Calculated properties

We ran r2SCAN meta-GGA on cubic PtPd₆Au [Fm3̄m] and found that its total EPC strength λ is 0.349 and its electronic mean free path ℓ at 300 K is 7.297 nm. When orthorhombic ordered Sr₀.₅Ca₀.₅Ag [Amm2] is calculated with r2SCAN meta-GGA, the total EPC strength λ is 0.258 and the electronic mean free path ℓ at 300 K is 12.99 nm. When monoclinic NbWGe₂Si₂ [C2/m] is calculated with r2SCAN meta-GGA, the total EPC strength λ is 0.260 and the electronic mean free path ℓ at 300 K is 10.89 nm. We ran r2SCAN meta-GGA on hexagonal Be (beryllium) [P6₃/mmc] (+3.6% [0001]/[112̄0] shear strain) and found that its total EPC strength λ is 0.179 and its electronic mean free path ℓ at 300 K is 61.66 nm. Measurements on unstrained Be (P63/mmc) find an electron–phonon coupling constant of 0.24 (empirical value). We ran r2SCAN meta-GGA on orthorhombic TaHfSi [Fmmm] and found that its total EPC strength λ is 0.380 and its electronic mean free path ℓ at 300 K is 5.467 nm. When W2Nb2CN3 [Amm2] is calculated with r2SCAN meta-GGA, the total EPC strength λ is 0.280 and the electronic mean free path ℓ at 300 K is 11.30 nm. We ran r2SCAN meta-GGA on orthorhombic Ag₂Au [Cmcm] and found that its total EPC strength λ is 0.180 and its electronic mean free path ℓ at 300 K is 32.36 nm. When Ag3CuAu2Sn2 [Amm2] (on the lattice of Ag3CuNi2Sn2) is calculated with r2SCAN meta-GGA, the total EPC strength λ is 0.294 and the electronic mean free path ℓ at 300 K is 15.23 nm. We ran DFT (PBEsol) on LaNi4Al [Cmmm] and found that its total EPC strength λ is 0.173 and its electronic mean free path ℓ at 300 K is 11.13 nm. We ran r2SCAN meta-GGA on monoclinic Nb₂V₂CN₃ [P2/m] and found that its total EPC strength λ is 0.517 and its electronic mean free path ℓ at 300 K is 3.721 nm. When body-centered cubic vanadium metal is calculated with r2SCAN meta-GGA (remark: doubtful), the total EPC strength λ is 1.914 and the electronic mean free path ℓ at 300 K is 1.332 nm. In the lab, V (Im-3m) shows an electron–phonon coupling constant of 0.6 (empirical, from tunnelling or Tc measurements). When hexagonal ScAuGe [P6₃mc] (uniaxially strained by +1% along [112̄0]) is calculated with DFT (PBEsol) (remark: doubtful), the total EPC strength λ is 0.239 and the electronic mean free path ℓ at 300 K is 43.87 nm.